We ran optB88-vdW on Hg substituting for Al (site 1 of 2) in Sc5Al3N8 (P2/m) (1 in 6) (remark: doubtful) and found that its total magnetic moment per cell is 0.000 Bohr magnetons and its highest spin magnetic moment among all atomic sites is 0.000 Bohr magnetons.

When a neutral Cl vacancy in Na3MoCl6 (P-31c) (40-atom cell) is calculated with GGA-PBEsol, the total magnetic moment per cell is 13 Bohr magnetons and the highest spin magnetic moment among all atomic sites is 2.645 Bohr magnetons.

When a neutral copper interstitial defect (Cu_i) in Na3HgF6 (R3, No. 146) (30-atom supercell) is calculated with HSE, the total magnetic moment per cell is 2 Bohr magnetons and the highest spin magnetic moment among all atomic sites is 1.274 Bohr magnetons.

When a neutral iron-on-tin antisite (Fe_Sn) in TaMnFeSn (F-43m, No. 216) (32-atom supercell) is calculated with rev-vdW-DF2, the total magnetic moment per cell is 3.996 Bohr magnetons and the highest spin magnetic moment among all atomic sites is 2.619 Bohr magnetons.

When tungsten replacing titanium (W_Ti) in LN-type ZnTiO3 (substituted fraction x = 1/8) is calculated with r²SCAN, the total magnetic moment per cell is 1.998 Bohr magnetons.

When a neutral hydrogen vacancy defect (v_H) (site 1 of 2) in hilgardite-1A (Ca2H2B5O10Cl) (P1, No. 1) (40-atom supercell) is calculated with r²SCAN, the total magnetic moment per cell is 1 Bohr magnetons and the highest spin magnetic moment among all atomic sites is 0.519 Bohr magnetons.

When niobium replacing molybdenum (Nb_Mo) in ZnMoO4 (P2_1/c, No. 14) (substituted fraction x = 1/4) is calculated with PBEsol+U, the total magnetic moment per cell is 1 Bohr magnetons and the highest spin magnetic moment among all atomic sites is 0.214 Bohr magnetons.

We ran LAK on tin replacing vanadium (Sn_V) in TaVO5 (P4/nmm, No. 129) (substituted fraction x = 1/4) and found that its total magnetic moment per cell is 0.981 Bohr magnetons and its highest spin magnetic moment among all atomic sites is 0.085 Bohr magnetons.

We ran r2SCAN+rVV10 on cobalt replacing tin (Co_Sn) in ilmenite-type ZnSnO3 (substituted fraction x = 1/8) and found that its total magnetic moment per cell is 5 Bohr magnetons and its highest spin magnetic moment among all atomic sites is 3.156 Bohr magnetons.

We ran r2SCAN+rVV10 on a neutral sulfur vacancy defect (v_S) (next to 1 Re and 2 W) in W3ReS4Se4 (Pmm2, No. 25) (24-atom supercell) and found that its total magnetic moment per cell is 0.000 Bohr magnetons and its highest spin magnetic moment among all atomic sites is 0.000 Bohr magnetons.

When titanium replacing aluminum (Ti_Al) in ordered AlP0.75As0.25 (I-42m, No. 121) (substituted fraction x = 1/16) is calculated with GGA-PBEsol, the total magnetic moment per cell is 1 Bohr magnetons and the highest spin magnetic moment among all atomic sites is 0.627 Bohr magnetons.

When iron replacing germanium (Fe_Ge) in NaGaGeS4 (I-4, No. 82) (substituted fraction x = 1/4) is calculated with PBEsol+SOC, the total magnetic moment per cell is 3.997 Bohr magnetons, the highest spin magnetic moment among all atomic sites is 2.872 Bohr magnetons and the max. abs. orbital moment on a single atom is 0.027 Bohr magnetons.

We ran r²SCAN on a neutral Cd vacancy (site 2 of 4) in Cd4Hg3S6Se (R3m) (42-atom cell) (remark: doubtful: the moment doesn't fit the electron count, so bands are partly filled on this k-mesh) and found that its total magnetic moment per cell is 1.17 Bohr magnetons and its highest spin magnetic moment among all atomic sites is 0.207 Bohr magnetons.

We ran r²SCAN on vanadium replacing copper in wurtzite-stannite Cu2ZnGeS4 (Pmn2_1, No. 31) (substituted fraction x = 1/8) and found that its total magnetic moment per cell is 3.926 Bohr magnetons and its highest spin magnetic moment among all atomic sites is 2.479 Bohr magnetons.

We ran HSE on Ta substituting for Mo in CsScMo2O8 (P-3m1) (1 in 6) and found that its total magnetic moment per cell is 1 Bohr magnetons and its highest spin magnetic moment among all atomic sites is 0.633 Bohr magnetons.

When iridium replacing magnesium (Ir_Mg) in MgC2 (P4_2/mnm, No. 136) (substituted fraction x = 1/16) is calculated with LDA, the total magnetic moment per cell is 0.998 Bohr magnetons and the highest spin magnetic moment among all atomic sites is 0.704 Bohr magnetons.

We ran MGGAC on antimony replacing silicon (Sb_Si) (site 1 of 2) in LaYSiO5 (Pc, No. 7) (substituted fraction x = 1/4) and found that its total magnetic moment per cell is 1.008 Bohr magnetons and its highest spin magnetic moment among all atomic sites is 0.222 Bohr magnetons.

When cobalt replacing platinum (Co_Pt) in Rh7Pt (Fm-3m, No. 225) (substituted fraction x = 1/4) is calculated with HSEsol (remark: doubtful), the total magnetic moment per cell is 1.293 Bohr magnetons.

We ran LDA on chlorine replacing selenium (Cl_Se) (site 2 of 3) in ordered RbSbS0.5Se1.5 (P1, No. 1) (substituted fraction x = 1/12) and found that its total magnetic moment per cell is 1 Bohr magnetons and its highest spin magnetic moment among all atomic sites is 0.720 Bohr magnetons.

When Si substituting for P (site 2 of 2) in GaAl5N4P2 (Cm) (1 in 8) is calculated with GGA-PBEsol (remark: doubtful), the total magnetic moment per cell is 0.333 Bohr magnetons and the highest spin magnetic moment among all atomic sites is 0.067 Bohr magnetons.

When copper replacing zinc (Cu_Zn) in ordered Mg0.5Zn0.5TlF3 (Fm-3m, No. 225) (substituted fraction x = 1/4) is calculated with GGA-PBEsol, the total magnetic moment per cell is 1 Bohr magnetons and the highest spin magnetic moment among all atomic sites is 0.760 Bohr magnetons.

We ran r²SCAN on a neutral fluorine vacancy defect (v_F) in SrRhF6 (R-3m, No. 166) (24-atom supercell) and found that its total magnetic moment per cell is 2 Bohr magnetons and its highest spin magnetic moment among all atomic sites is 0.569 Bohr magnetons.

When yttrium replacing strontium (Y_Sr) (site 3 of 3) in δ-SrSiO3 (substituted fraction x = 1/6) is calculated with r²SCAN, the total magnetic moment per cell is 1 Bohr magnetons and the highest spin magnetic moment among all atomic sites is 0.160 Bohr magnetons.

When rhenium replacing germanium (Re_Ge) in Ge2As2Te5 (P-3m1, No. 164) (with 25% rhenium) is calculated with LDA (remark: doubtful: the moment doesn't fit the electron count, so bands are partly filled on this k-mesh), the total magnetic moment per cell is 1.11 Bohr magnetons and the highest spin magnetic moment among all atomic sites is 0.774 Bohr magnetons.